Relaxed structures from a DFT study of N on O's site near the interface of Al2O3 on GaN(0001)

They can include metastable forms and reference structures, such as a clean host or a free molecule. Learned potentials proposed many of the starting structures, and made any amorphous part.

A periodic cell (Al52Ga75H4N76O78, net moment 1 μB), relaxed in HSE06:
285
Lattice="11.4785 0 0 -0.4415 11.47 0 -0.3313 -0.3754 23.6772" pbc="T T T"
N 7.86 5.501 0.044
N 0.792 10.091 0.04
N 8.74 2.46 0.117
N 2.524 4.008 0.079
N 10.953 4.789 0.127
N 6.538 0.176 0.237
N 0.336 1.691 0.197
N 4.747 6.27 0.172
N 6.961 8.559 0.154
N 3.902 9.368 0.188
N 1.683 7.066 0.257
N 10.044 7.836 0.293
N 9.154 10.892 0.283
Ga 5.159 1.487 0.675
Ga 2.158 2.198 0.703
Ga 7.354 3.742 0.676
Ga 2.544 10.631 0.744
Ga 10.475 3.013 0.774
Ga 4.31 4.473 0.751
Ga 1.224 5.246 0.802
Ga 9.576 6.007 0.804
Ga 6.554 6.754 0.773
Ga 3.48 7.577 0.821
Ga 0.341 8.361 0.835
Ga 5.666 9.832 0.827
Ga 10.965 11.341 0.799
Ga 8.3 0.734 0.853
Ga 8.683 9.087 0.885
N 5.186 1.448 2.665
N 2.114 2.207 2.674
N 10.503 2.978 2.724
N 7.396 3.734 2.676
N 4.308 4.496 2.713
N 1.229 5.268 2.744
N 6.531 6.793 2.732
N 2.541 10.628 2.708
N 10.955 11.38 2.741
N 8.289 0.697 2.779
N 9.613 6.021 2.753
N 3.438 7.568 2.757
N 0.354 8.336 2.77
N 8.724 9.096 2.807
N 5.649 9.86 2.763
Ga 3.433 0.942 3.343
Ga 5.641 3.221 3.333
Ga 6.509 0.191 3.368
Ga 0.355 1.703 3.359
Ga 8.727 2.49 3.371
Ga 2.55 3.982 3.361
Ga 10.943 4.755 3.387
Ga 7.841 5.504 3.36
Ga 4.764 6.278 3.358
Ga 1.674 7.049 3.394
Ga 10.059 7.808 3.39
Ga 6.957 8.574 3.405
Ga 3.87 9.363 3.372
Ga 0.797 10.118 3.402
Ga 9.18 10.889 3.399
N 6.52 0.186 5.317
N 3.426 0.941 5.302
N 0.35 1.698 5.317
N 8.742 2.475 5.326
N 5.645 3.229 5.294
N 2.543 3.988 5.319
N 10.945 4.754 5.34
N 7.851 5.521 5.312
N 4.762 6.294 5.311
N 1.667 7.046 5.342
N 10.065 7.812 5.34
N 6.969 8.592 5.347
N 3.869 9.361 5.322
N 0.787 10.111 5.345
N 9.187 10.886 5.345
Ga 5.189 1.452 5.947
Ga 4.317 4.504 5.927
Ga 6.533 6.799 5.95
Ga -0.085 -0.079 5.99
Ga 8.291 0.686 5.96
Ga 2.107 2.206 5.973
Ga 10.511 2.968 5.977
Ga 7.408 3.743 5.95
Ga 1.228 5.263 5.986
Ga 9.614 6.028 5.965
Ga 3.436 7.571 5.95
Ga 0.348 8.325 5.986
Ga 8.748 9.096 5.973
Ga 5.637 9.874 5.958
Ga 2.548 10.634 5.973
N -0.07 -0.088 7.945
N 8.296 0.676 7.913
N 5.179 1.456 7.894
N 2.101 2.206 7.934
N 10.522 2.958 7.937
N 7.417 3.746 7.899
N 4.316 4.517 7.871
N 9.612 6.026 7.916
N 6.546 6.819 7.894
N 3.434 7.578 7.898
N 0.353 8.318 7.939
N 8.769 9.097 7.923
N 5.636 9.886 7.905
N 2.538 10.634 7.921
N 1.221 5.262 7.955
Ga 8.741 2.46 8.535
Ga 5.638 3.24 8.501
Ga 2.574 3.984 8.545
Ga 4.775 6.305 8.489
Ga 6.982 8.621 8.514
Ga 3.867 9.368 8.537
Ga 6.515 0.207 8.552
Ga 3.426 0.937 8.581
Ga 0.353 1.677 8.624
Ga 10.911 4.754 8.577
Ga 7.847 5.533 8.555
Ga 1.684 7.058 8.569
Ga 10.071 7.794 8.58
Ga 0.795 10.091 8.608
Ga 9.198 10.886 8.574
N 5.636 3.261 10.427
N 4.793 6.326 10.413
N 6.996 8.674 10.446
N 6.492 0.255 10.5
N 3.403 0.935 10.536
N 8.744 2.465 10.47
N 2.604 3.984 10.509
N 7.819 5.539 10.518
N 1.71 7.03 10.543
N 10.074 7.762 10.533
N 3.857 9.382 10.479
N 9.224 10.896 10.521
N 0.35 1.651 10.619
N 10.883 4.752 10.553
N 0.808 10.036 10.569
Ga 7.394 3.725 11.047
Ga 1.228 5.226 11.014
Ga 10.476 2.938 11.137
Ga 4.383 4.563 11.068
Ga 6.523 6.879 11.073
Ga 3.497 7.59 11.08
Ga 8.781 9.12 11.088
Ga 5.637 9.928 11.057
Ga 8.286 0.682 11.163
Ga 5.153 1.528 11.162
Ga 2.128 2.221 11.203
Ga 0.354 8.251 11.24
Ga 2.544 10.624 11.205
Ga 9.54 6.028 11.261
Ga -0.503 11.29 11.287
H 8.325 0.653 12.703
O 1.096 5 12.846
O 6.611 7.395 12.839
O 4.806 1.937 12.936
O 7.315 3.378 12.871
O 4.771 4.774 12.918
O 3.897 7.508 12.883
O 9.074 8.999 12.924
O 5.341 9.996 12.874
O 1.837 2.436 13.051
O 10.387 2.995 13.078
O 9.07 6.159 13.129
O -0.247 10.785 13.099
O 2.564 10.846 13.094
N 0.217 7.902 13.187
Al 5.604 3.305 13.742
Al 8.168 7.694 13.675
Al 0.501 3.559 13.79
Al 5.312 8.386 13.805
Al 8.716 2.903 13.883
Al 4.051 6.074 13.912
Al 4.174 10.887 13.933
Al 0.859 6.317 13.987
Al 10.562 9.293 14.061
Al 1.142 11.186 14.313
Al 2.839 2.413 14.537
O 8.646 1.336 14.755
O -0.303 5.205 14.839
O 2.461 6.172 14.768
Al 9.326 5.74 14.92
O 6.969 8.633 14.858
O 5.522 0.471 15.013
O 4.124 3.588 15.006
O 4.259 9.421 14.971
O 5.096 6.871 15.054
O 9.582 7.619 15.117
O 0.409 0.808 15.193
O 3.031 0.762 15.228
O 6.648 2.975 15.225
O 8.955 4.025 15.176
O 0.72 9.673 15.235
O 9.443 10.268 15.228
Al 10.138 0.526 15.38
O 1.356 3.151 15.361
Al 7.014 1.174 15.588
O 7.517 5.94 15.683
Al 7.963 9.645 15.945
Al 6.503 7.331 16.126
Al 7.453 4.22 16.294
Al 4.492 0.842 16.501
Al 2.433 6.49 16.512
Al 0.623 1.987 16.649
Al -0.163 5.066 16.638
O 7.254 11.1 16.553
Al 4.341 3.954 16.736
Al 4.069 9.16 16.658
O 10.319 1.464 16.85
O 2.583 8.22 16.834
O 0.752 6.5 16.858
Al 0.972 9.102 16.879
O 9.731 5.826 16.97
Al 9.599 7.608 17.022
O 7.957 8.29 17.098
O 6.142 1.434 17.203
O 3.809 2.364 17.297
O 5.915 4.508 17.381
O 3.23 5.213 17.424
O 5.318 8.053 17.352
O 10.764 8.892 17.429
O 0.005 3.566 17.52
O 3.971 10.753 17.46
O 8.501 3.823 17.776
Al 9.543 2.458 18.042
Al 7.14 0.362 18.073
O 1.497 1.403 18.136
O 1.543 9.854 18.471
Al 9.056 5.359 18.702
O 8.485 1.18 18.762
Al 3.296 2.324 18.986
O 9.689 7.221 19.004
Al 5.063 7.683 19.068
Al 10.27 9.307 19.111
Al 1.526 -0.021 19.209
Al 5.886 4.64 19.207
O 5.901 10.791 19.248
O -0.638 11.024 19.309
Al 0.304 3.47 19.391
O 2.131 3.68 19.367
Al 2.923 5.324 19.38
O 4.643 6.016 19.426
O 3.734 8.815 19.424
O 8.681 10.121 19.369
Al 4.083 10.652 19.358
O 10.549 2.203 19.509
O 10.7 4.962 19.456
O 1.662 6.646 19.452
O 3.387 0.602 19.602
Al 1.93 8.45 19.65
Al 9.854 0.501 19.686
O 4.802 3.277 19.683
O 7.531 5.204 19.712
Al -0.208 6.669 19.82
O 6.485 8.102 19.945
Al 7.109 9.689 19.871
O 0.104 8.504 20.081
O 1.575 -0.282 21.138
O 0.53 3.628 21.315
O 3.041 5.142 21.307
O 3.968 10.622 21.323
O 9.313 0.632 21.417
O 6.73 2.102 21.355
O 5.801 4.779 21.538
O 2.03 8.652 21.47
O 3.398 2.285 21.551
Al 5.236 2.948 21.565
O 8.959 3.861 21.592
O 10.774 6.321 21.56
O 7.239 9.759 21.639
Al 3.158 0.456 21.678
Al 7.598 5.133 21.657
O 8.014 6.924 21.731
O 4.822 7.646 21.748
O 10.025 9.264 21.749
Al 0.47 9.594 21.769
Al 8.343 2.138 21.909
Al 2.231 3.646 21.863
Al 10.603 4.523 21.921
Al 6.625 8.072 21.894
Al 4.474 5.9 21.987
Al 3.654 9.005 22.01
Al 9.622 7.528 22.146
Al 8.761 10.477 22.142
H 6.244 -0.23 22.895
H -0.019 1.296 22.855
H 1.348 6.718 22.917
N 3.091 0.515 23.654
N 5.257 2.869 23.656

A periodic cell (Al52Ga75H4N76O78, charge -1), relaxed in HSE06:
285
Lattice="11.4785 0 0 -0.4415 11.47 0 -0.3313 -0.3754 23.6772" pbc="T T T"
N 7.856 5.491 0.041
N 0.786 10.083 0.034
N 8.736 2.449 0.111
N 2.52 3.998 0.083
N 10.949 4.78 0.113
N 6.957 8.549 0.149
N 6.533 0.168 0.232
N 0.331 1.682 0.191
N 4.742 6.26 0.163
N 3.899 9.36 0.183
N 1.679 7.058 0.251
N 10.04 7.826 0.285
N 9.147 10.881 0.276
Ga 5.153 1.478 0.674
Ga 2.153 2.188 0.703
Ga 7.35 3.732 0.67
Ga 4.305 4.466 0.749
Ga 2.538 10.621 0.738
Ga 8.296 0.725 0.848
Ga 10.471 3.006 0.764
Ga 1.217 5.239 0.795
Ga 9.574 5.997 0.795
Ga 6.549 6.745 0.766
Ga 3.477 7.569 0.812
Ga 0.336 8.353 0.828
Ga 5.662 9.823 0.822
Ga 10.958 11.332 0.792
Ga 8.68 9.076 0.878
N 5.18 1.442 2.663
N 2.108 2.201 2.671
N 10.498 2.972 2.715
N 7.391 3.728 2.671
N 4.303 4.49 2.71
N 1.223 5.263 2.737
N 9.609 6.014 2.745
N 6.526 6.786 2.725
N 3.433 7.562 2.749
N 2.536 10.622 2.703
N 10.949 11.374 2.734
N 8.284 0.691 2.773
N 0.35 8.331 2.762
N 8.719 9.09 2.8
N 5.644 9.855 2.758
Ga 3.428 0.935 3.343
Ga 5.636 3.216 3.332
Ga 6.503 0.185 3.366
Ga 0.349 1.698 3.357
Ga 8.723 2.485 3.367
Ga 2.544 3.977 3.358
Ga 10.938 4.749 3.383
Ga 7.837 5.499 3.355
Ga 4.758 6.273 3.356
Ga 1.669 7.044 3.39
Ga 10.054 7.802 3.385
Ga 6.952 8.568 3.401
Ga 3.864 9.357 3.369
Ga 0.791 10.113 3.398
Ga 9.176 10.883 3.395
N 6.514 0.184 5.313
N 3.421 0.938 5.299
N 0.345 1.696 5.312
N 8.738 2.473 5.321
N 5.64 3.226 5.29
N 2.537 3.985 5.313
N 10.94 4.75 5.332
N 7.846 5.519 5.304
N 4.756 6.291 5.305
N 1.662 7.043 5.333
N 10.059 7.809 5.33
N 6.962 8.589 5.339
N 3.862 9.359 5.316
N 0.781 10.109 5.338
N 9.182 10.884 5.338
Ga 7.404 3.741 5.95
Ga 4.311 4.502 5.928
Ga 6.528 6.796 5.948
Ga 11.389 -0.081 5.993
Ga 8.286 0.684 5.96
Ga 5.182 1.45 5.95
Ga 2.101 2.204 5.975
Ga 10.507 2.967 5.979
Ga 1.222 5.262 5.987
Ga 9.609 6.026 5.963
Ga 3.429 7.569 5.951
Ga 0.342 8.323 5.985
Ga 8.742 9.094 5.969
Ga 5.629 9.87 5.958
Ga 2.541 10.631 5.977
N -0.075 -0.086 7.942
N 8.29 0.678 7.908
N 5.172 1.457 7.894
N 2.096 2.207 7.93
N 10.518 2.96 7.935
N 7.412 3.747 7.894
N 4.309 4.517 7.868
N 1.215 5.262 7.948
N 9.607 6.026 7.905
N 6.54 6.817 7.887
N 3.427 7.579 7.892
N 0.346 8.319 7.926
N 8.761 9.099 7.909
N 5.627 9.885 7.9
N 2.531 10.635 7.92
Ga 8.736 2.462 8.537
Ga 5.634 3.243 8.504
Ga 4.767 6.306 8.492
Ga 6.977 8.62 8.51
Ga 3.857 9.367 8.544
Ga 6.509 0.206 8.552
Ga 3.417 0.937 8.589
Ga 0.349 1.679 8.631
Ga 2.567 3.985 8.551
Ga 10.905 4.759 8.583
Ga 7.846 5.536 8.559
Ga 1.673 7.062 8.576
Ga 10.066 7.797 8.585
Ga 0.787 10.085 8.623
Ga 9.193 10.886 8.572
N 5.636 3.268 10.425
N 4.786 6.327 10.411
N 6.985 8.674 10.434
N 6.487 0.251 10.495
N 3.397 0.941 10.541
N 8.74 2.47 10.47
N 2.6 3.984 10.508
N 7.822 5.544 10.514
N 1.704 7.032 10.528
N 10.063 7.773 10.512
N 3.847 9.382 10.483
N 9.216 10.902 10.513
N 0.348 1.661 10.621
N 10.877 4.761 10.552
N 0.8 10.034 10.568
Ga 1.224 5.239 11.019
Ga 10.474 2.95 11.142
Ga 7.396 3.737 11.053
Ga 4.377 4.566 11.073
Ga 6.519 6.879 11.069
Ga 3.476 7.587 11.088
Ga 8.778 9.116 11.078
Ga 5.63 9.922 11.053
Ga 8.283 0.682 11.158
Ga 5.153 1.531 11.159
Ga 2.123 2.23 11.226
Ga 2.525 10.623 11.212
Ga 9.549 6.058 11.28
Ga 0.35 8.233 11.342
Ga -0.503 11.289 11.28
H 8.314 0.663 12.698
O 1.122 5.016 12.844
O 6.6 7.394 12.83
O 4.836 1.938 12.926
O 7.318 3.387 12.877
O 4.753 4.769 12.923
O 3.893 7.486 12.882
O 9.029 9.017 12.912
O 5.343 9.973 12.871
O 1.83 2.467 13.076
O 10.382 3.018 13.076
O 8.992 6.123 13.122
O -0.254 10.823 13.093
O 2.572 10.884 13.098
N 0.222 7.918 13.179
Al 5.601 3.308 13.741
Al 8.163 7.691 13.665
Al 0.486 3.621 13.804
Al 5.304 8.354 13.8
Al 8.719 2.897 13.882
Al 4.008 6.06 13.929
Al 0.831 6.411 13.909
Al 4.18 10.854 13.92
Al 10.616 9.248 13.963
Al 1.139 11.219 14.311
Al 2.798 2.451 14.58
O 8.645 1.324 14.748
O -0.314 5.227 14.814
O 2.423 6.161 14.785
Al 9.308 5.726 14.894
O 6.955 8.611 14.863
O 5.503 0.448 15.005
O 4.114 3.601 15.016
O 4.243 9.394 14.963
O 0.386 0.864 15.149
O 5.085 6.851 15.051
O 9.523 7.574 15.123
O 6.64 2.958 15.228
O 8.962 4.005 15.191
O 9.469 10.226 15.203
O 3.001 0.808 15.258
O 0.766 9.78 15.3
Al 10.137 0.487 15.355
O 1.32 3.196 15.403
Al 7.004 1.15 15.572
O 7.493 5.904 15.707
Al 7.985 9.615 15.924
Al 6.494 7.311 16.122
Al 7.453 4.194 16.308
Al 4.474 0.829 16.489
Al 2.387 6.45 16.524
O 7.261 11.074 16.529
Al 0.592 1.957 16.643
Al -0.19 5 16.603
Al 4.037 9.124 16.645
Al 4.347 3.95 16.745
O 10.31 1.366 16.87
O 2.542 8.189 16.857
Al 0.982 9.164 16.896
O 9.72 5.795 16.987
O 0.749 6.362 16.989
Al 9.594 7.578 17.003
O 7.957 8.281 17.108
O 6.132 1.399 17.191
O 3.813 2.359 17.303
O 5.3 8.032 17.349
O 5.918 4.481 17.402
O 3.25 5.208 17.442
O 10.782 8.846 17.429
O 3.946 10.727 17.445
O -0.099 3.501 17.527
O 8.494 3.784 17.789
Al 9.568 2.433 18.029
Al 7.146 0.334 18.051
O 1.482 1.393 18.137
O 1.554 9.86 18.501
Al 9.058 5.329 18.699
O 8.477 1.159 18.759
Al 3.287 2.315 18.981
O 9.691 7.205 19.02
Al 5.055 7.665 19.062
Al 10.26 9.265 19.104
Al 1.509 -0.024 19.221
Al 5.884 4.624 19.216
O 5.892 10.768 19.227
Al 4.069 10.638 19.336
O -0.646 10.989 19.311
Al 0.29 3.436 19.395
O 2.113 3.667 19.352
Al 2.92 5.307 19.374
O 3.733 8.799 19.433
O 8.675 10.095 19.368
O 10.544 2.164 19.527
O 10.689 4.927 19.493
O 4.643 6.002 19.451
O 1.674 6.633 19.494
O 3.381 0.596 19.603
Al 9.842 0.47 19.674
O 4.79 3.266 19.694
O 7.531 5.187 19.716
Al 1.929 8.435 19.655
Al -0.199 6.645 19.806
O 6.477 8.081 19.943
Al 7.098 9.669 19.857
O 0.104 8.488 20.084
O 1.563 -0.28 21.144
O 0.53 3.596 21.322
O 3.04 5.114 21.309
O 3.966 10.616 21.319
O 9.3 0.611 21.412
O 6.72 2.086 21.359
O 5.801 4.763 21.541
O 2.026 8.654 21.474
O 3.392 2.272 21.558
Al 5.228 2.935 21.564
O 8.952 3.844 21.592
O 10.782 6.312 21.561
O 7.226 9.745 21.63
Al 3.155 0.446 21.672
Al 7.597 5.119 21.652
O 8.011 6.911 21.73
O 10.018 9.251 21.747
O 4.818 7.636 21.752
Al 0.462 9.586 21.759
Al 8.338 2.121 21.899
Al 2.227 3.629 21.87
Al 10.601 4.512 21.896
Al 6.62 8.058 21.887
Al 4.471 5.887 21.973
Al 3.654 9 22.002
Al 9.623 7.514 22.135
Al 8.75 10.46 22.134
H -0.019 1.289 22.85
H 6.236 -0.236 22.891
H 1.341 6.71 22.91
N 3.086 0.505 23.652
N 5.251 2.86 23.656

A periodic cell (Al52Ga75H4N76O78, charge +3), relaxed in HSE06:
285
Lattice="11.4785 0 0 -0.4415 11.47 0 -0.3313 -0.3754 23.6772" pbc="T T T"
N 3.415 0.897 0.005
N 5.577 3.245 0.015
N 8.732 2.467 0.142
N 2.523 4.021 0.118
N 10.944 4.795 0.147
N 7.84 5.503 0.088
N 0.789 10.111 0.102
N 6.528 0.178 0.242
N 0.329 1.701 0.22
N 4.718 6.288 0.203
N 6.943 8.562 0.152
N 3.87 9.369 0.187
N 1.66 7.077 0.28
N 10.029 7.847 0.315
N 9.149 10.897 0.308
Ga 5.153 1.488 0.708
Ga 2.148 2.209 0.734
Ga 7.342 3.737 0.721
Ga 10.469 3.019 0.799
Ga 4.305 4.485 0.789
Ga 1.213 5.257 0.832
Ga 9.571 6.015 0.829
Ga 6.528 6.768 0.8
Ga 5.645 9.834 0.825
Ga 2.544 10.643 0.788
Ga 10.953 11.361 0.842
Ga 8.287 0.737 0.871
Ga 3.453 7.587 0.855
Ga 0.325 8.367 0.871
Ga 8.663 9.093 0.906
N 5.181 1.453 2.684
N 2.108 2.214 2.695
N 10.497 2.986 2.744
N 7.39 3.741 2.703
N 4.304 4.503 2.74
N 2.538 10.634 2.737
N 8.281 0.703 2.793
N 1.22 5.276 2.767
N 9.606 6.028 2.773
N 6.522 6.799 2.752
N 3.426 7.575 2.784
N 0.344 8.342 2.798
N 8.713 9.101 2.825
N 5.638 9.863 2.763
N 10.948 11.389 2.772
Ga 6.501 0.191 3.372
Ga 3.429 0.95 3.358
Ga 0.35 1.714 3.376
Ga 8.723 2.495 3.383
Ga 5.634 3.225 3.351
Ga 2.544 3.989 3.373
Ga 10.935 4.763 3.402
Ga 7.835 5.513 3.375
Ga 4.756 6.285 3.377
Ga 1.664 7.054 3.415
Ga 10.049 7.814 3.407
Ga 6.945 8.581 3.415
Ga 3.867 9.368 3.387
Ga 0.791 10.124 3.419
Ga 9.171 10.895 3.408
N 6.517 0.188 5.321
N 3.427 0.947 5.312
N 0.349 1.709 5.332
N 8.739 2.483 5.338
N 5.643 3.232 5.309
N 2.542 3.993 5.33
N 7.851 5.529 5.331
N 4.761 6.297 5.333
N 3.869 9.364 5.335
N 10.941 4.762 5.358
N 1.664 7.048 5.364
N 10.063 7.816 5.364
N 6.965 8.596 5.361
N 0.786 10.114 5.364
N 9.184 10.892 5.356
Ga 8.284 0.694 5.948
Ga 5.189 1.454 5.945
Ga 7.404 3.749 5.948
Ga 4.314 4.504 5.929
Ga 3.435 7.577 5.949
Ga 11.392 -0.069 5.979
Ga 2.111 2.212 5.969
Ga 10.507 2.977 5.976
Ga 1.227 5.261 5.986
Ga 9.612 6.031 5.971
Ga 6.532 6.804 5.954
Ga 0.348 8.329 5.987
Ga 8.744 9.104 5.964
Ga 5.634 9.88 5.956
Ga 2.553 10.641 5.966
N -0.065 -0.075 7.943
N 8.294 0.686 7.904
N 5.185 1.453 7.895
N 2.113 2.208 7.93
N 10.52 2.974 7.945
N 7.415 3.756 7.905
N 4.316 4.509 7.879
N 9.617 6.03 7.946
N 6.55 6.821 7.915
N 3.434 7.581 7.906
N 8.772 9.108 7.929
N 5.637 9.888 7.909
N 2.551 10.639 7.918
N 1.227 5.252 7.967
N 0.361 8.316 7.964
Ga 6.52 0.209 8.536
Ga 8.735 2.468 8.513
Ga 5.642 3.232 8.489
Ga 2.579 3.974 8.547
Ga 7.847 5.529 8.546
Ga 4.767 6.297 8.462
Ga 1.696 7.034 8.545
Ga 10.067 7.808 8.539
Ga 6.982 8.632 8.489
Ga 3.871 9.371 8.527
Ga 9.197 10.91 8.531
Ga 3.435 0.941 8.568
Ga 0.365 1.7 8.585
Ga 10.926 4.756 8.577
Ga 0.811 10.111 8.558
N 8.732 2.476 10.45
N 5.649 3.24 10.422
N 4.775 6.308 10.393
N 7.013 8.686 10.438
N 6.509 0.245 10.49
N 3.416 0.932 10.529
N 2.615 3.96 10.524
N 3.861 9.378 10.478
N 0.825 10.058 10.549
N 9.232 10.93 10.493
N 0.367 1.69 10.581
N 10.895 4.762 10.596
N 7.826 5.545 10.56
N 1.715 6.993 10.555
N 10.081 7.79 10.563
Ga 4.397 4.535 11.033
Ga 6.492 6.886 10.982
Ga 0.399 8.263 11.042
Ga 8.788 9.172 11.017
Ga 5.636 9.935 11.046
Ga 8.284 0.703 11.14
Ga 5.17 1.505 11.144
Ga 10.457 2.927 11.104
Ga 7.388 3.712 11.055
Ga 1.254 5.186 11.082
Ga 3.5 7.586 11.052
Ga -0.045 -0.115 11.162
Ga 2.142 2.2 11.21
Ga 9.559 6.04 11.175
Ga 2.568 10.635 11.201
H 8.359 0.692 12.689
O 6.454 7.434 12.75
O 7.315 3.341 12.887
O 4.867 4.699 12.879
O 1.207 4.786 12.896
O 3.849 7.507 12.862
O 9.049 9.103 12.941
O 5.327 10.033 12.874
O 4.876 1.797 12.956
O 10.32 2.832 13.033
O -0.226 10.933 13.005
O 1.816 2.228 13.099
O 2.555 10.88 13.094
O 9.039 6.408 13.34
N 0.431 7.528 13.282
Al 7.962 7.817 13.475
Al 5.611 3.218 13.749
Al 0.427 3.348 13.765
Al 4.223 6.046 13.802
Al 5.181 8.439 13.777
Al 8.679 2.758 13.859
Al 4.172 10.974 13.908
Al 10.408 9.77 13.966
O -0.276 8.064 14.114
Al 1.608 -0.092 14.274
Al 1.055 5.88 14.283
Al 2.827 2.445 14.581
O 11.044 4.863 14.642
O 2.753 5.97 14.721
O 8.568 1.254 14.813
O 7.041 8.633 14.821
Al 9.179 5.527 14.869
O 4.156 3.533 15.007
O 5.144 6.934 14.988
O 4.218 9.459 14.965
O 5.469 0.456 15.103
O 0.289 0.943 15.116
O 8.87 3.856 15.214
O 2.967 0.803 15.276
O 6.595 2.931 15.274
O 0.667 9.92 15.256
O 9.395 10.301 15.304
O 1.364 3.184 15.386
Al 10.068 0.59 15.479
Al 6.947 1.162 15.67
O 7.476 5.865 15.689
Al 7.898 9.672 15.994
Al 6.5 7.3 16.087
O 0.887 6.272 16.18
Al 7.39 4.173 16.352
Al -0.22 4.962 16.43
O 9.878 6.102 16.435
Al 2.587 6.467 16.41
Al 4.439 0.84 16.564
O 7.205 11.088 16.646
Al 0.614 2.02 16.668
Al 4.338 3.929 16.744
Al 4.029 9.169 16.658
O 2.502 8.213 16.778
Al 0.948 9.208 16.828
O 10.324 1.436 16.947
O 7.995 8.219 16.991
O 6.098 1.439 17.28
O 3.776 2.369 17.332
O 5.3 8.04 17.321
O 5.908 4.468 17.436
O 3.257 5.219 17.429
Al 9.524 7.502 17.36
O 10.742 8.784 17.424
O -0.09 3.598 17.513
O 3.924 10.739 17.493
O 8.597 3.965 17.801
Al 9.588 2.53 18.062
Al 7.113 0.403 18.162
O 1.454 1.455 18.154
O 1.434 9.886 18.458
O 8.467 1.264 18.778
Al 3.327 2.355 19.046
O 9.567 6.873 18.987
Al 8.979 5.152 19.091
Al 5.032 7.69 19.068
Al 10.395 9.515 19.061
Al 1.555 0.049 19.241
O -0.189 -0.305 19.331
O 2.129 3.698 19.348
Al 5.809 4.63 19.268
O 1.584 6.627 19.333
O 8.712 10.091 19.274
O 5.901 10.78 19.296
Al 0.343 3.433 19.447
Al 2.893 5.339 19.384
O 4.61 6.024 19.433
O 3.666 8.803 19.38
Al 4.071 10.643 19.398
O 3.365 0.608 19.595
O 10.528 2.247 19.552
O 10.715 4.87 19.582
Al 1.845 8.444 19.615
Al 9.827 0.586 19.716
O 4.782 3.266 19.732
O 7.418 5.1 19.863
Al -0.24 6.608 19.861
O 6.479 8.098 19.913
Al 7.147 9.672 19.864
O -0.01 8.421 19.955
O 1.561 -0.26 21.166
O 2.98 5.18 21.31
O 3.918 10.605 21.32
O 9.284 0.63 21.425
O 6.715 2.118 21.38
O 0.547 3.585 21.361
O 1.943 8.656 21.43
O 3.38 2.291 21.568
Al 5.222 2.95 21.648
O 8.948 3.877 21.603
O 5.722 4.779 21.625
O 10.762 6.325 21.586
O 7.299 9.725 21.619
Al 3.143 0.466 21.736
O 8.008 6.913 21.737
O 4.79 7.659 21.727
Al 7.53 5.116 21.792
O 10.075 9.288 21.767
Al 8.322 2.147 21.946
Al 2.231 3.66 21.923
Al 10.612 4.507 21.948
Al 6.612 8.067 21.9
Al 0.467 9.659 21.883
Al 4.416 5.92 22.028
Al 3.591 8.991 22.014
Al 9.614 7.541 22.178
Al 8.781 10.482 22.177
H 6.232 -0.213 22.901
H -0.021 1.31 22.878
H 1.322 6.725 22.94
